Computed values

r2SCAN+rVV10 run on BaSbF₅ (P4/nmm) finished: static relative permittivity = 8.7
DFT-HSE06 run on Na₁₆In₄GeTe₁₂ (I23) finished: static relative permittivity = 13.9
r2SCANh run on bismuth pyrotitanate (Ima2) finished: static relative permittivity = 68.3; vs experiment: Bi2Ti2O7 (Fd-3m): static permittivity 104
DFT-HSE06 run on BiNb₃O₉ (Pc) finished: static relative permittivity = 40.6
DFT-HSE06 run on KLiLu2O4 (P-3m1) finished: static relative permittivity = 16.6
DFT-r2SCAN run on MgNb2O4 (Pbcn) finished: static relative permittivity = 12.0
r2SCAN+U run on beta-tungstic oxide (Pbcn) finished: static relative permittivity = 81.6; vs experiment: WO3 (P21/c): static permittivity 300
r2SCAN+rVV10 run on InSi₂P (Pmm2) finished: static relative permittivity = 12.6